Formula	Space group	System	Functional	Remark	d(Au–As) for the 4 closest As atoms [Å]
zinc-blende indium arsenide	F-43m, cubic	Au_{In}, neutral charge state, spin magnetic moment 2 μB	DFT-PBEsol	from a small supercell, whose images affect the defect strongly	2.52